First-principles data

* Lu2SbO2 (I4/mmm): SOGGA energy of formation -2.67 eV per atom
* ZnHg4Se2Te3 (Cm): r²SCAN energy of formation -0.29 eV per atom
* Mg2ScO4 (I4/mmm, no. 139): r²SCAN energy of formation -2.42 eV per atom
* LaAu2 (Cmmm, no. 65): PET-OMat-S (machine-learned potential) energy of formation -0.84 eV per atom
* HgZnSeTe (Pmn21): SevenNet-l3i5 (machine-learned potential) energy of formation -0.37 eV per atom
* Hf4Rh4Sb3As (P-43m): r²SCAN energy of formation -1.06 eV per atom
* In2SeS (P2/m, no. 10): HSE (remark: doubtful: it includes the strain energy of another functional's geometry) energy of formation -0.58 eV per atom
* La3Pd4Si4 (Immm): TM (remark: doubtful: it includes the strain energy of another functional's geometry) energy of formation -0.95 eV per atom
* ScSb3Se4Te2 (Cm, no. 8): PET-OMat-S+D3(BJ) (machine-learned potential) energy of formation -0.53 eV per atom
* RhPtNiGa (F-43m, no. 216): HSE (remark: doubtful: it includes the strain energy of another functional's geometry) energy of formation -0.56 eV per atom
* Pb3ZrTi2O9 (Pm, no. 6): r²SCAN energy of formation -2.63 eV per atom
* C6H10INO2 (P-1, no. 2): r²SCAN+D3(BJ) energy of formation -0.36 eV per atom
* Ni6CuGe (P-6m2, no. 187): N12 (remark: doubtful: it includes the strain energy of another functional's geometry) energy of formation -0.20 eV per atom
* C6H14N4O4Te2 (P-1): HSE06+D3(BJ) (remark: doubtful: it includes the strain energy of another functional's geometry) energy of formation -0.35 eV per atom
* SrCaSc4O8 (Amm2): SevenNet-l3i5 (machine-learned potential) energy of formation -3.35 eV per atom
* Hf2TaTiCr8 (P-4m2, no. 115): MS-B86bl energy of formation 0.01 eV per atom